Calculated properties

InGaZnO₄ with an amorphous structure, O atom (bonded to 1 Ga and 3 Zn; 2.98 Å from the defect) at an O vacancy holding two H (charge 0; as two H on metals; the missing O was bonded to 3 In and 1 Zn; nearest metals Zn at 1.9 Å, In at 2.2 Å, In at 2.2 Å, In at 2.3 Å and Zn at 3.0 Å) / LAK on r2SCAN geometries (remark: such values missed their lab check; a learned potential made the glass; the sign means little, as η is near 1) / C_Q(¹⁷O): -1.98 MHz